Calculated properties

interstitial H near the interface of amorphous Al2O3 on ZnO(11-20), site in a-Al₂O₃ at 1.9 Å from interface no. 1, bound to 1 O in the +1 state and to 1 Al in the -1 state / HSE06 (remark: one site in one model; shallow levels aren't counted) / sole stable charge state within the ZnO band gap: 1 e